An Ag vacancy defect (VAg) in BaAgSF in P4/nmm, no. 129 was studied in a hydrogen-like model (on r2SCAN's band mass) (remark: a hydrogen-like estimate), where its defect's acceptor level by DD-RSH-CAM, above the valence-band top equals 0.07 eV and its defect's deepest level by DD-RSH-CAM, from the nearer band edge equals 0.07 eV.
Within the study of a defect in DD-RSH-CAM (on r2SCAN+rVV10's structures), H in an interstitial position (H_i) in uzonite (tetraarsenic pentasulfide) is found to have a defect's acceptor level by DD-RSH-CAM, above the valence-band top of 1.98 eV, a defect's deepest level by DD-RSH-CAM, from the nearer band edge of 0.97 eV and an interstitial hydrogen's donor level below the conduction-band bottom, by DD-RSH-CAM of 0.97 eV.
Within the study of a defect in DD-RSH-CAM (with r2SCAN+rVV10's lattice and size correction), a substitutional Ge impurity at the As site (GeAs) in AgGa2AsSe2 in I-4m2, no. 119 is found to have a defect's acceptor level by DD-RSH-CAM, above the valence-band top of 0.32 eV and a defect's deepest level by DD-RSH-CAM, from the nearer band edge of 0.32 eV.
Within the study of a defect in DD-RSH-CAM (in r2SCAN+rVV10's lattice), a S vacancy defect (VS) in Zn3In2S6 in P3m1, no. 156 is found to have a defect's acceptor level by DD-RSH-CAM, above the valence-band top of 0.37 eV and a distance of the anion vacancy's deepest level from a band edge, by DD-RSH-CAM of 0.42 eV.
H in an interstitial position (H_i) in GeAsSe in Pnna, no. 52 was studied in the study of a defect in DD-RSH-CAM (with r2SCAN+rVV10's lattice and size correction), where its defect's acceptor level by DD-RSH-CAM, above the valence-band top equals 1.88 eV, its defect's deepest level by DD-RSH-CAM, from the nearer band edge equals 0.68 eV, its interstitial hydrogen's donor level below the conduction-band bottom, by DD-RSH-CAM equals 0.68 eV and its formation energy of interstitial H⁺ at the valence-band top, from H2 gas, by DD-RSH-CAM equals -0.02 eV.
F vacancy in TeF4 in P212121 was studied in the study of a defect in DD-RSH-CAM (with r2SCAN+rVV10's lattice and size correction), where its defect's acceptor level by DD-RSH-CAM, above the valence-band top equals 4.99 eV, its defect's deepest level by DD-RSH-CAM, from the nearer band edge equals 3.38 eV and its anion vacancy's donor level below the conduction-band bottom, by DD-RSH-CAM equals 3.38 eV.
O vacancy in wolframite-type ScTaO4 in P2/c was studied in the study of a defect in DD-RSH-CAM (with r2SCAN's lattice and size correction), where its defect's acceptor level by DD-RSH-CAM, above the valence-band top equals 5.97 eV and its defect's deepest level by DD-RSH-CAM, from the nearer band edge equals 2.54 eV.
Within a hydrogen-like model (on r2SCAN+rVV10's band mass), Ne on In's site in zinc-blende InP in F-43m (remark: a hydrogen-like estimate) is found to have a defect's acceptor level by DD-RSH-CAM, above the valence-band top of 0.04 eV.
H in an interstitial position (H_i) in RbLi2PSe4 in I-42m, no. 121 was studied in the study of a defect in DD-RSH-CAM (on r2SCAN+rVV10's structures), where its defect's acceptor level by DD-RSH-CAM, above the valence-band top equals 2.33 eV, its defect's deepest level by DD-RSH-CAM, from the nearer band edge equals 0.87 eV and its interstitial hydrogen's donor level below the conduction-band bottom, by DD-RSH-CAM equals 0.87 eV.
Within the study of a defect in DD-RSH-CAM (with r2SCAN+rVV10's lattice and size correction), H in an interstitial position (H_i) in thallium(I) tellurite in P2_1/c, no. 14 is found to have a defect's acceptor level by DD-RSH-CAM, above the valence-band top of 3.09 eV, a defect's deepest level by DD-RSH-CAM, from the nearer band edge of 0.55 eV, an interstitial hydrogen's donor level below the conduction-band bottom, by DD-RSH-CAM of 0.55 eV and a formation energy of interstitial H⁺ at the valence-band top, from H2 gas, by DD-RSH-CAM of -1.73 eV.